Simulation summary

## Ir(111) surface with a 1/4 ML (2×2) oxygen overlayer in fcc hollow sites, C atom (bonded to N and 2 C; C-N 1.35 Å, C-C 1.39 to 1.41 Å) of intact adsorbed benzotriazole, coverage = 0.98/nm2
r²SCAN+rVV10 results
height h above the top non-H atom of the adsorbate-free slab: 3.0 Å

## Ti_Zr defect in a TiN(111)/orthorhombic Hf<sub>0.5</sub>Zr<sub>0.5</sub>O<sub>2</sub>/TiN(111) capacitor, distance 2.8 Å to the electrode's outermost atomic plane, interface 1, bonds to 6 O, 6.3×10¹³ cm⁻²
LAK results
remark: one site in one model; includes another atom's leaving its site; the oxide holds a little charge at the Fermi level; only its sign was checked against measurements
change in the barrier to electrons at the gate electrode (positive when the effective work function goes up): 0.06 eV

## bare Ru(0001), band of the antisymmetric C-H stretch of CH3 bonded to three Ru (one mode per cell) at the reacting site before the step Me* + H* → CH4 (earlier: CH4 dissociates at a bond to H), 1.0 nm² cell
rev-vdW-DF2 results
mean bond distance of the stretching bonds: 1.130 Å

## VSi2 (space group P6222), (10-12) surface, outer planes as cut: V/VSi/Si/Si2 at depths of 0.0/0.4/0.8/1.2 Å
rev-vdW-DF2 results
remark: not checked against measurements
vacuum work function: 4.30 eV
experiment: VSi2 (P6222): work function = 3.2 eV (298 K)

## gas-phase ion-pair dissociation e⁻ + C<sub>4</sub>H<sub>2</sub> → CHCCC⁺ + H⁻ + e⁻, parent molecule: butadiyne
PBE0-D3(BJ)//ωB97X-D3(BJ) results
remark: not checked against measurements
thermochemical threshold at 0 K: 14.82 eV

## an isolated pair of neutral He and Nb atoms, lowest electronic state found, relative to the separate atoms
scalar-relativistic Hartree-Fock results
remark: not checked against measurements
two-body interaction energy at 0.7 Å separation: 76.07 eV
two-body interaction energy at 0.8 Å separation: 48.77 eV
two-body interaction energy at 0.9 Å separation: 32.07 eV
two-body interaction energy at 1 Å separation: 21.20 eV
two-body interaction energy at 1.1 Å separation: 13.91 eV
two-body interaction energy at 1.2 Å separation: 9.010 eV

## gaseous ZrCl4(NCMe), name: (acetonitrile)tetrachlorozirconium
ωB97M-V//ωB97X-D3(BJ) results
Zr 4d character of the excess-electron orbital in the fragmented anion: 70 %
Cl 3p character of the excess-electron orbital in the fragmented anion: 15 %
Zr 5s character of the excess-electron orbital in the fragmented anion: 7 %
fraction of the fragmented anion's excess-electron orbital lying outside the occupied free-atom shells: 8 %
r.m.s. radius of the captured electron's orbital in the anion after dissociation: 1.6 Å

## 4H-silicon carbide, point defect Ag<sub>i</sub>, N↑ − N↓ equivalent to 1 μB at q = 0 and 0 μB at q = -1, higher-lying local minimum at q = -1
DFT-HSE06 results
remark: one charge is never the lowest (negative U)
configuration coordinate displacement ΔQ for the 0/-1 transition: 1.52 amu^½ Å
max. atomic displacement, 0/-1: 0.11 Å